Simulation summary

crystal & case & theory & remark & result \\
\hline
P substituting for Si at the coincidence interface of tetragonal WSi2(110) with Ti-terminated TiN(111) & one solute atom per 0.71 nm², matched at 4:9 surface cells, rotated by 0.2°, TiN strained by 1.2% and 0.4% & r2SCAN & this method missed its lab check; an idealized interface, with no sites tried inside the TiN; the conductor would break within itself first & Rice-Wang embrittlement energy per solute atom, signed negative for embrittlers and positive for cohesion enhancers, solute ending up on the TiN fracture surface -0.66 eV; change in work of separation per unit area, solute on the TiN fracture surface -0.15 J m-2 \\
Al-doped Σ3 (111)[1$\bar{1}$0] symmetric tilt grain boundary in bcc Mo & one solute atom per 0.69 nm² & r2SCAN & only its sign was checked against measurements & Rice-Wang change in work of separation per solute atom, solute at its most stable site on either fracture surface (negative if embrittling) -0.47 eV; solute-induced change in work of separation, with the solute at its most stable site on either fracture surface -0.11 J m-2 \\
Cu (fcc) sigma-7 (321)[$\bar{1}$11] symmetric tilt grain boundary with H solute & one solute atom per 0.96 nm² & PBEsol & only its sign in r2SCAN was checked against measurements & Rice-Wang change in work of separation per solute atom, solute at its most stable site on either fracture surface (negative if embrittling) -0.51 eV \\
(112)[1$\bar{1}$0] symmetric tilt GB of θ-CuAl$_2$ with an interstitial N solute & one solute atom per 0.83 nm² & r2SCAN & not checked against measurements; the fracture surfaces are metastable & Rice-Wang change in work of separation per solute atom, solute at its most stable site on either fracture surface (negative if embrittling) -0.11 eV; solute-induced change in work of separation, with the solute at its most stable site on either fracture surface -0.02 J m-2; E$_{seg}$^FS (interstitial in bulk CuAl$_2$ → lowest-energy site on either fracture surface, negative = bound) -0.05 eV \\
Cu on the Co site at the Σ11 (113)[1$\bar{1}$0] symmetric tilt grain boundary in fluorite CoSi$_2$ & one solute atom per 0.94 nm² & PBEsol & not checked against measurements; the fracture surfaces are metastable & Rice-Wang ΔW$_{sep}$ per solute, no solute migration to a better surface site after cleavage (< 0 embrittling) -0.58 eV \\
Cl substituting for Si at the coincidence interface of C54 TiSi2(001) with Si-terminated 3C-SiC(111) & one solute atom per 0.59 nm², matched at 3:7 surface cells, rotated by 10.7°, SiC strained by 1.6% and 1%, with a the shortest axis and c the longest & r2SCAN & this method missed its lab check; an idealized interface, with no sites tried inside the SiC; includes a transfer of charge that parted faces wouldn't have & Rice-Wang embrittlement energy per solute atom, signed negative for embrittlers and positive for cohesion enhancers, solute ending up on the SiC fracture surface -2.08 eV; change in work of separation per unit area, solute on the SiC fracture surface -0.57 J m-2 \\
W solute at the (11$\bar{2}$4)[1$\bar{1}$00] symmetrical tilt grain boundary in hcp Ru & one solute atom per 0.65 nm² & PBEsol & only its sign in r2SCAN was checked against measurements & Rice-Wang change in work of separation per solute atom, solute at its most stable site on either fracture surface (negative if embrittling) -0.13 eV \\
W substituting for Rh at the Σ3 (112)[1-10] symmetric tilt grain boundary in CsCl-type RhAl & one solute atom per 0.87 nm² & RPBE & not checked against measurements & Rice-Wang change in work of separation per solute atom, solute at its most stable site on either fracture surface (negative if embrittling) 0.82 eV \\
As on the Si site at the Σ11 (113)[1$\bar{1}$0] symmetric tilt grain boundary in fluorite NiSi$_2$ & one solute atom per 0.72 nm² & r2SCAN & not checked against measurements & Rice-Wang ΔW$_{sep}$ per solute, no solute migration to a better surface site after cleavage (< 0 embrittling) -0.95 eV; W$_{sep}$(segregated) − W$_{sep}$(clean), as-cleaved solute position -0.21 J m-2; solute segregation energy to the free surface of NiSi$_2$, substitutional bulk reference, no migration to another surface site after cleavage (negative favours segregation) -1.53 eV \\
O-doped Σ3 (112)[1$\bar{1}$0] symmetric tilt grain boundary in bcc W & one solute atom per 0.74 nm² & RPBE & only its sign in r2SCAN was checked against measurements & Rice-Wang change in work of separation per solute atom, solute at its most stable site on either fracture surface (negative if embrittling) -3.86 eV \\
interfacial F interstitial in the coincidence cell of tetragonal MoSi$_2$(110) on Ta-terminated WC-type TaN(0001) & one solute atom per 0.71 nm², matched at 4:9 surface cells, rotated by 0.1°, TaN strained by 2.8% and 2.5% & RPBE & the same calculation in r2SCAN missed its lab check; an idealized interface, with no sites tried inside the TaN; the conductor would break within itself first & Rice-Wang embrittlement energy per solute atom, signed negative for embrittlers and positive for cohesion enhancers, solute ending up on the TaN fracture surface -3.69 eV \\
Si at the Cu(111)/TiN(111) coincidence interface with Ti-terminated TiN & one solute atom per 0.66 nm², matched at 4:3 surface cells, rotated by 30°, TiN strained by -2.4% and -2.4% & r2SCAN & this method missed its lab check; an idealized interface, with no sites tried inside the TiN; the conductor would break within itself first & Rice-Wang embrittlement energy per solute atom, signed negative for embrittlers and positive for cohesion enhancers, solute ending up on the TiN fracture surface 0.57 eV; change in work of separation per unit area, solute on the TiN fracture surface 0.14 J m-2 \\
H at the Rh/TaN coincidence phase boundary, (111) plane of Rh against the Ta-terminated (0001) plane of WC-type TaN & one solute atom per 1.00 nm², matched at 16:13 surface cells, rotated by 13.9°, TaN strained by 1.5% and 1.5% & RPBE & the same calculation in r2SCAN missed its lab check; an idealized interface, with no sites tried inside the TaN; the conductor would break within itself first & Rice-Wang embrittlement energy per solute atom, signed negative for embrittlers and positive for cohesion enhancers, solute ending up on the TaN fracture surface -1.21 eV \\
substitutional W on the Ru site at the Σ3 (111)[1$\bar{1}$0] symmetric tilt grain boundary of CsCl-type RuAl & one solute atom per 0.62 nm² & RPBE & not checked against measurements; the fracture surfaces are metastable & Rice-Wang ΔW$_{sep}$ per solute, no solute migration to a better surface site after cleavage (< 0 embrittling) -0.02 eV \\
Ir (fcc) sigma-3 (112)[1$\bar{1}$0] symmetric tilt grain boundary containing Mn & one solute atom per 0.72 nm² & PBEsol & only its sign in r2SCAN was checked against measurements & Rice-Wang change in work of separation per solute atom, solute at its most stable site on either fracture surface (negative if embrittling) -0.11 eV \\
interstitial C at the coincidence interface of C54 TiSi2(001) with bcc Ta(110) & one solute atom per 1.18 nm², matched at 6:15 surface cells, rotated by 10.7°, Ta strained by 1.6% and 0.2%, with a the shortest axis and c the longest & r2SCAN & this method missed its lab check; an idealized interface, with no sites tried inside the Ta; the conductor would break within itself first & change in Griffith work of interfacial separation per solute atom (Rice-Wang, negative if embrittling), solute on the tantalum fracture surface -0.30 eV; W$_{sep}$(segregated) − W$_{sep}$(clean), solute on the Ta free surface -0.04 J m-2 \\